Simulation summary

Calculations on YSc2Al (P4/mmm) with r2SCAN yield a lattice parameter a of 4.544 Å and a cell parameter along the c axis of 4.570 Å.
With LDA, we obtain for CsRbLi2Br4 (Imm2) an excess enthalpy over a mechanical mixture of Immm RbLiBr₂ and Immm CsLiBr₂ of 3.221 meV atom⁻¹.
Calculations on the hexagonal As1 K1 Rb2 (112̄0) surface (P6₃/mmc, #194) (14.6 Å slab) with LDA yield an E_vac − E_F of 2.66 eV.
With LAK, we obtain for the neutral Tlᵢ defect in trigonal Br6 Ge1 Tl1 Y1 (P312, #149) (27-atom supercell) a cell spin magnetic moment of 1 Bohr magnetons and a maximum local spin moment of 0.112 Bohr magnetons.
Calculations on the monoclinic Bi1 Sc1 Se3 (0 1 0) surface (P2₁/m, #11) (5.9 Å slab) with HSE06 yield a surface energy per unit area of 0.61 J/m^2.
Calculations on the monoclinic Ge2 Na1 O6 Sc1 (0 0 1) surface (C2/c, #15) (5.3 Å slab) with LDA yield an E_vac − E_VBM of 6.16 eV.
With rev-vdW-DF2, we obtain for the Pd(Li) defect in trigonal Ac1 Bi2 K1 Li2 (P3̄m1, #164) (1/8 substitution) (remark: doubtful: it includes the strain energy of another functional's geometry) a substitution energy E_sub of 0.56 eV.
Calculations on the (100) surface of Rh2Pt (Pnma) (8.1 Å film) with HSE06 yield an E_vac − E_F of 4.49 eV.
With HSE06, we obtain for orthorhombic Nb1 Ti3 (Amm2, #38) a mean density of states in a window of roughly ±0.2 eV centred on E_F of 1.041 states/eV per atom and a Fermi-surface average of v_F of 3.802 10⁵ m/s.
Calculations on the neutral Oᵢ defect in orthorhombic Al2 In1 Mg1 Sr1 (Imm2, #44) (relative to the pure elements, supercell of 25 atoms) with mBEEF (remark: doubtful: it includes the strain energy of another functional's geometry) yield an energy of formation of -4.25 eV.
Calculations on monoclinic O3 Pt1 Se1 (P2₁/m, #11) with rev-vdW-DF2 yield a harmonic average of the effective mass of holes over crystal directions of 1.702 m0, an arithmetic mean of the Voigt and Reuss shear moduli of 15.85 GPa, a Hill-averaged Young's modulus of 40.53 GPa, a max. Γ phonon freq. (computed cell) of 758.4 cm-1 and a Poisson's ratio (Voigt–Reuss–Hill average) of 0.279.
With HSE06, we obtain for a (112̄0) surface slab of Cr1 Fr1 Se2 (~8 Å thick, indexed on the ordered crystal's axes, outermost Fr replaced by Na) an EA of 3.55 eV.
Calculations on the neutral V(In) defect (site 1 of 7) in rhombohedral In7 N2 P2 Sb3 (R3m, #160) (relative to the pure elements, supercell of 42 atoms) with PBEsol yield an energy of formation of -0.43 eV.
Calculations on ZnHgSe2 (Cm) with r2SCAN yield a calculated VBM–CBM gap of 0.35 eV.
Calculations on BaAlInPo4 (I222) with LDA (remark: doubtful: it includes the strain energy of another functional's geometry) yield an excess enthalpy over a mechanical mixture of I422 BaAl₂Po₄ and I422 BaIn₂Po₄ of 1.861 meV atom⁻¹.
With r2SCAN, we obtain for the monoclinic O8 Rb1 (1 0 0) surface (C2/m, #12) (7.0 Å slab) an E_vac − E_F of 5.12 eV.
Calculations on a (101̄0) surface slab of Ga1 Ir1 V1 (~12 Å thick, indexed on the ordered crystal's axes, outermost Ga replaced by In) with PBEsol yield an avg. NN distance r_NN of 2.525 Å, a separation of the outermost nuclei along the surface normal of 11.33 Å and a distance from a substituted site to the nearest host atom in the film of 2.684 Å.
With AM05, we obtain for the neutral V(F) defect in a sheet of Br2 F1 Y1 (36-atom supercell) an EA of 3.46 eV.
With SevenNet-0 (machine-learned potential), we obtain for the C(P) defect in orthorhombic Ge1 Mg3 P4 Rb2 (C222, #21) (1/16 substitution) a substitution energy E_sub of 3.24 eV.
With PBEsol, we obtain for the neutral V(Mn) defect in MnCrAlO₄ spinel (Imma, #74) (relative to the pure elements, supercell of 28 atoms) an energy of formation of 2.62 eV.
Calculations on the neutral Pd(Ag) defect in trigonal Ag2 F6 Pd1 (P3̄1m, #162) (27-atom supercell) with SCAN yield a cell spin magnetic moment of 1 Bohr magnetons and a maximum local spin moment of 1.399 Bohr magnetons.
With r2SCAN, we obtain for the Au(Si) defect (site 2 of 3) in orthorhombic pentaniobium trisilicide (Fmmm, #69) (1/12 substitution) a lattice parameter a of 9.367 Å, a unit-cell edge length b of 9.350 Å, a cell parameter along the c axis of 11.94 Å, a doped-site bond distance d_avg, averaged over the 9 nearest neighbours of 2.680 Å and a ΔV_atom/V_atom of 1.458 %.
With N12, we obtain for hexagonal Am1 C1 O5 Rb1 (P6₃/mmc, #194) a maximum local spin moment of 4.358 Bohr magnetons.
With r²SCAN+rVV10, we obtain for triclinic KC₂N₅H₄O₆ (P1, #1) a calculated minimum direct band gap of 2.980 eV.